First-principles data

In the lab, Nb2InC (P63/mmc) shows a density of 8.3 g/cm³. With DFT-LDA, we obtain for Nb2InC MAX phase a D_calc of 8.56 g/cm³ and an electronic density of states at the Fermi level N(EF) of 0.43 per eV per atom.

Calculations on MoOsIr in P2/m with r2SCAN meta-GGA yield a D_calc of 18.28 g/cm³, a crystal binding energy relative to isolated atoms of 7.17 eV per atom and an electronic density of states at the Fermi level N(EF) of 0.59 per eV per atom.

With r2SCAN meta-GGA, we obtain for Rb3TiCl2F4 in P4/mmm a D_calc of 3.35 g/cm³, an energy relative to competing phases of 21 meV per atom and a crystal binding energy relative to isolated atoms of 4.28 eV per atom.

Calculations on GdPd2Al in Pnma with r2SCAN meta-GGA yield a D_calc of 8.85 g/cm³, an energy relative to competing phases of 10 meV per atom, a crystal binding energy relative to isolated atoms of 4.86 eV per atom and an electronic density of states at the Fermi level N(EF) of 0.55 per eV per atom.

With r2SCAN+rVV10, we obtain for Fr3AuPb4 in P-4m2 a D_calc of 7.63 g/cm³.

With r2SCAN meta-GGA, we obtain for Na2Co3S4 in Cm a D_calc of 3.37 g/cm³, an energy relative to competing phases of 71 meV per atom and a crystal binding energy relative to isolated atoms of 3.83 eV per atom.

Calculations on CsTlF3 in Fm-3m with DFT (PBE) yield a D_calc of 5.64 g/cm³, an energy relative to competing phases of -31 meV per atom and a crystal binding energy relative to isolated atoms of 3.48 eV per atom.

Calculations on Gd3CuSiS7 in P6_3 with r2SCAN meta-GGA yield a D_calc of 5.31 g/cm³, an energy relative to competing phases of -48 meV per atom and a crystal binding energy relative to isolated atoms of 5.20 eV per atom.

With r2SCAN meta-GGA, we obtain for SrRuSn4 in I4/mcm a D_calc of 6.86 g/cm³, an energy relative to competing phases of 74 meV per atom, a crystal binding energy relative to isolated atoms of 3.82 eV per atom and an electronic density of states at the Fermi level N(EF) of 0.34 per eV per atom.

Calculations on Li4Ni9Si3 in R32 with r2SCAN meta-GGA yield a D_calc of 6.22 g/cm³, an energy relative to competing phases of 107 meV per atom, a crystal binding energy relative to isolated atoms of 4.14 eV per atom and an electronic density of states at the Fermi level N(EF) of 0.40 per eV per atom.

With r2SCAN meta-GGA, we obtain for Zn2Mn2TeO8 in C2/m a D_calc of 5.48 g/cm³, an energy relative to competing phases of 105 meV per atom and a crystal binding energy relative to isolated atoms of 4.25 eV per atom.

Calculations on Ca2ThS3 in P6_3/mmc with r2SCAN+rVV10 yield a D_calc of 4.92 g/cm³, a crystal binding energy relative to isolated atoms of 5.63 eV per atom and an electronic density of states at the Fermi level N(EF) of 0.048 per eV per atom.